{"compound": "Ca3Mg2In2 (001)", "space_group": "Immm", "system": "10.5 Å film", "method": "HSE12s", "work function [eV]": 2.5}
{"compound": "La2Pd6Al", "system": "thin film exposing the (10-10) face, about 10 Å thick (on the ordered crystal's own axes), with Lu for the outermost La", "method": "LDA", "work function [eV]": 4.1}
{"compound": "CaAl2Se4", "space_group": "I422", "system": "(100) surface, 14.9 Å film", "method": "r²SCAN", "surface energy [J/m2]": 0.2}
{"compound": "Janus SnSSe", "space_group": "P3m1", "method": "PET-MAD-S 1.6 (machine-learned potential)", "remark": "doubtful: it includes the strain energy of another functional's geometry", "energy of formation [eV/atom]": -0.4}